Simulation summary

Within r²SCAN, AuS4Sc6 (Cmcm) is found to have a B0 of 100 GPa.